Simulation summary

Nb3Sb (Pm-3n) / PET-OMAD-S (machine-learned potential) / K_0 166 GPa
SnAuPdSb (P3m1) / GGA-PBEsol / K_0 106 GPa
TaZrGe2 (R-3m) / GGA-PBEsol / K_0 141 GPa
Mo2AsB (P-6m2) / r2SCAN meta-GGA / K_0 232 GPa